[DD-RSH-CAM] MgZn₃Se₄ (space group P-43m), As interstitial defect, an ordered alloy (remark: the guest may have taken a host atom's site): d_min(As–Se), q = +3 = 2.38 Å